{"formula": "O-vacancy–H complex near the interface of SiO₂ on Si₀.₅Ge₀.₅(001) at its own relaxed lattice constant", "case": "0.0 angstroms inside the SiO₂ (amorphous) from interface 1", "xc": "r²SCAN", "remark": "one site in one model; the same calculation in HSE06 missed its lab check", "transition level above valence band of Si0.5Ge0.5 (+1/-1) [eV]": 0.15}
{"formula": "a Si dangling bond (backed by two Si and one Ge) with N in place of the Si near the interface of HfO2/SiO2 on Si0.5Ge0.5(001) strained to Si", "case": "0.6 Å into the Si0.5Ge0.5 from interface 1, the upper (001) face of Si0.5Ge0.5 against SiO2", "xc": "HISS", "remark": "one site in one model; the same calculation in HSE06 missed its lab check", "transition level above valence band of Si0.5Ge0.5 (0/-1) [eV]": 0.94}
{"formula": "N on Si's site near the interface of pseudomorphic Si0.5Ge0.5 on Si(001)", "case": "in the silicon, 3.1 Å away from interface 1", "xc": "HSE06", "remark": "one site in one model; one charge is only metastable; this method missed its lab check", "transition level above valence band of Si0.5Ge0.5 (+1/0) [eV]": -0.07}